Calculated properties

* bare (0001)-oriented cobalt surface, Cl atom (bonded to Al, and to Co of the surface; one of 3 alike) of intact adsorbed AlCl3, coverage 1.19 per nm²: r2SCAN+rVV10 (remark: at best metastable, as a reacted form is lower) bond length Cl-Al 2.19 Å, bond length Cl-Co (to the surface) 2.58 Å, height above the adsorbate-free surface's top heavy atom 2.7 Å
* AlN(0001) with a 3:4 ratio of adsorbed F to top-layer Al, Cl atom (bonded to Al, and to Al of the surface) of intact adsorbed AlMe2Cl, coverage 1.00 per nm²: r2SCAN+rVV10 (remark: the slab has an unscreened polarization field; at best metastable, as a reacted form is lower; a bond of the surface opens) bond length Cl-Al 2.26 Å, bond length Cl-Al (to the surface) 2.27 Å, height above the adsorbate-free surface's top heavy atom 0.5 Å